Crystal	Method	Result
PbZrO₃(001) [Pbam] with a ScPt₃(110) [Pm-3m] overlayer	r2SCAN+rVV10	minimum distance across the interface d_min 2.12 Å; dipole-induced potential shift at the interface 1.10 eV
TeO₃(0001) [R-3c] with an Al(111) [Fm-3m] overlayer	r2SCAN+rVV10	minimum distance across the interface d_min 1.77 Å
I-4 ZnGa2Se4(100) on I-4 Cu2ZnSnS4(100)	r2SCAN+rVV10	minimum distance across the interface d_min 2.30 Å
ZrSiO₄(100) [I4₁/amd] with a Zr(10-11) [P6₃/mmc] overlayer	r2SCAN+rVV10	minimum distance across the interface d_min 2.27 Å; dipole-induced potential shift at the interface -0.0826 eV
InGaP₂(112) [P-4m2] [zincblende (110)] with a RhSi(110) [P2₁3] overlayer	r2SCAN+rVV10	minimum distance across the interface d_min 2.21 Å; dipole-induced potential shift at the interface 0.468 eV
BaCu₂Se₂(100) [Pnma] with a ScAs(100) [Fm-3m] overlayer	r2SCAN+rVV10	minimum distance across the interface d_min 2.32 Å; dipole-induced potential shift at the interface -0.331 eV
P63/mmc MnAs(10-10) on P-3m1 Sm2O2S(01-11)	r2SCAN+rVV10	minimum distance across the interface d_min 2.04 Å; dipole-induced potential shift at the interface 1.15 eV
GdNbO₄(110) [C2/c] with a Ti(0001) [P6₃/mmc] overlayer, fit 3	r2SCAN+rVV10	minimum distance across the interface d_min 2.00 Å; dipole-induced potential shift at the interface 2.79 eV
CaCl₂(010) [Pnnm] with a Pb(110) [Fm-3m] overlayer	r2SCAN+rVV10	minimum distance across the interface d_min 3.13 Å; dipole-induced potential shift at the interface -0.475 eV
MgGeN₂(010) [Pna2₁] with a Ti₅Te₄(110) [I4/m] overlayer	r2SCAN+rVV10	minimum distance across the interface d_min 1.87 Å; dipole-induced potential shift at the interface -0.218 eV
Fm-3m Rh2P(111) on Cccm SrGa2Te4(110), fit 2	r2SCAN+rVV10	minimum distance across the interface d_min 2.44 Å; dipole-induced potential shift at the interface 0.0927 eV
Ba₂OTe(001) [P4/nmm] with a LaCuO₃(01-12) [R-3c] overlayer	r2SCAN+rVV10	minimum distance across the interface d_min 2.00 Å; dipole-induced potential shift at the interface 2.75 eV
ScAl₃C₃(0001) [P6₃/mmc] with a TaN(11-20) [P-6m2] overlayer	r2SCAN+rVV10	minimum distance across the interface d_min 2.03 Å; dipole-induced potential shift at the interface 2.31 eV
Fm-3m TaC(100) on P63/mmc WS2(0001)	r2SCAN+rVV10	minimum distance across the interface d_min 2.89 Å; dipole-induced potential shift at the interface -0.620 eV
Pb₂O₃(10-1) [P2₁/c] with a CrB(010) [Cmcm] overlayer	r2SCAN+rVV10	minimum distance across the interface d_min 1.65 Å; dipole-induced potential shift at the interface -0.382 eV
P63mc ZnO(0001)A on Fd-3m C(111)	r2SCAN+rVV10	minimum distance across the interface d_min 1.35 Å